Compound & Case & Theory & Average copper–hydroxide bond distance [Å] & Mean copper–oxygen distance for inner-sphere water ligands [Å] & Mean number of hydrogen bonds accepted from the solute by outer-shell water molecules & Average number of hydrogen bonds accepted from outer-sphere water molecules \\
\hline
aqueous [Cu(OH)3(H2O)] complex & square-planar configuration, multiplicity 1 & B3LYP-D4/C-PCM with 12 explicit outer waters & 1.822 & 1.908 & 3.5 & 4 \\